First-principles data

We ran r²SCAN on cubic strontium magnesium tungstate and found that its enthalpy of formation is -3.0 eV atom⁻¹.
We ran a learned potential, on a structure that the potential relaxed and DFT didn't on KB2PO6 [Cc] and found that its MLIP-relaxed volume (no DFT relaxation) is 13.67 Å3/atom, its E_f (MLIP energy and geometry, not DFT-relaxed) is -2.628 eV atom⁻¹ and its machine-learned force field energy above the hull of competing phases (MLFF-optimised geometry, not optimised by DFT) is 30 meV atom⁻¹.
We ran r²SCAN+rVV10 on Pb(PF6)2 [P-4m2, no. 115] and found that its enthalpy of formation is -2.8 eV atom⁻¹.
When Tl4Sn3Se5 [P-3m1] is calculated with r²SCAN+rVV10, the density ρ is 7.47 g cm⁻³, the ΔE vs. competing phases is 23 meV atom⁻¹, the cohesive energy is 3.21 eV atom⁻¹ and the total DOS at the Fermi energy is 0.01 per eV per atom.
We ran HSE06 on cubic TiS2 [Fd-3m] and found that its calculated lowest direct bandgap is 0.25 eV.
We ran PBEsol on delta-TiH2 [Fm-3m] and found that its intrinsic (phonon-limited) resistivity along the easy transport direction at room temperature is 67.86 μΩ cm, its electrical resistivity anisotropy ratio (max/min) is 1.00, its phonon contribution to the electrical resistivity at 77 K (Ziman formula) is 11.91 μΩ cm, its phonon-limited TCR at room temperature is 0.37 % per K, its Drude relaxation time at room temperature is 8.2 fs and its unscreened plasma energy ħω_p calculated with the PBEsol functional is 2.96 eV.
We ran r²SCAN, from the optical spectrum on ReOBr2 [C2/m, no. 12] and found that its Drude plasma frequency is 3.77 eV.
We ran r²SCAN on Ca2SbO3(OH)3 [Pmn2_1, no. 31] (remark: without LO-TO splitting) and found that its highest optical phonon frequency at Γ is 2771 1/cm.
When PtSe2 (P-3m1) is measured, the density is 9.53 g/cm³. We ran r²SCAN+D4 on 1T-PtSe2 [P-3m1] and found that its density ρ is 9.06 g cm⁻³, its ΔE vs. competing phases is -108 meV atom⁻¹ and its total DOS at the Fermi energy is 0.03 per eV per atom.
We ran r²SCAN, of the electrons alone, at long wavelengths on Ra2BaI3F3 [Cmme, no. 67] and found that its refraction index is 1.851 and its birefringence is 0.030.
We ran r²SCAN+rVV10 on LiIn3Bi [P4mm] and found that its enthalpy of formation is -0.2 eV atom⁻¹.
When RbAs2F7 [C2, no. 5] is calculated with HSE06, the calculated lowest direct bandgap is 6.70 eV.
When Ag4P2S7 [C2/c, no. 15] is calculated with HSE06, the net magnetic moment μ is 0.0 μB/atom.
We ran r²SCAN+rVV10 on CsBeBr3 [P6_3/mmc, no. 194] and found that its enthalpy of formation is -1.5 eV atom⁻¹.
When Nb4Mo3Pd [Im-3m] is calculated with r²SCAN+rVV10, the mean atomic volume is 16 Å3/atom.
We ran r²SCAN on La2Ni2In [Cmmm, no. 65] and found that its enthalpy of formation is -0.5 eV atom⁻¹.
When silver aluminum telluride (AgAlTe2) [I-42d, no. 122] is calculated with r²SCAN, the rigidity modulus is 17 GPa and the modulus of elasticity in tension is 47 GPa.
We ran PBEsol, at 300 K with vibrations on anti-Th3P4-type La4Bi3 and found that its vibrationally corrected PBEsol equilibrium volume at room temperature is 33.28 Å3/atom.
Experiment gives K2PdBr4 (P4/mmm) a density of 3.559 g/cm³. When potassium tetrabromopalladate(II) (K2PdBr4) [P4/mmm, no. 123] is calculated with r²SCAN+rVV10, the density ρ is 3.67 g cm⁻³, the ΔE vs. competing phases is -18 meV atom⁻¹ and the cohesive energy is 3.07 eV atom⁻¹.
We ran r²SCAN on In(SH)S [R3m] and found that its density ρ is 3.53 g cm⁻³, its ΔE vs. competing phases is 48 meV atom⁻¹ and its cohesive energy is 3.16 eV atom⁻¹.
When Ca2TiV2F18 [P-1] is calculated with r²SCAN, the enthalpy of formation is -3.4 eV atom⁻¹.
When terbium scandate (TbScO3) [Pnma, no. 62] is calculated with r²SCAN, the enthalpy of formation is -3.9 eV atom⁻¹.
When PbBi6O4(PO4)4 [P-1, no. 2] is calculated with r²SCAN+rVV10, the net magnetic moment μ is 0.0 μB/atom.
When AlSnO(BO3) [Pnma] is calculated with r²SCAN, the density ρ is 4.60 g cm⁻³, the ΔE vs. competing phases is -26 meV atom⁻¹ and the cohesive energy is 6.03 eV atom⁻¹.